{"compound": "gas-phase reaction V(OtBu)4 + NH3 → V(NH2)(OtBu)3 + tBuOH", "method": "ωB97M-V//PBE0-D3(BJ)", "remark": "not checked against measurements", "ΔrH(298 K) [kJ mol⁻¹]": 61.8, "reaction Gibbs free energy at 298 K and 1 bar [kJ mol⁻¹]": 47, "reaction Gibbs free energy at 500 K and 1 bar [kJ mol⁻¹]": 34, "reaction Gibbs free energy at 700 K and 1 bar [kJ mol⁻¹]": 20}